| compound | space group | system | functional | remark | result |
|---|---|---|---|---|---|
| hexagonal LaAu₂In | P6₃/mmc | (10-10) surface, 12.5 Å thick film | r2SCAN+D4+SOC | doubtful: it includes the strain energy of another functional's geometry | surface energy per unit area 1.3 J/m² |
| KMgAuSe2 | P2/c | neutral K vacancy, 30-atom cell, from the pure elements | vdW-DF-cx | doubtful: it includes the strain energy of another functional's geometry | formation enthalpy 3.2 eV |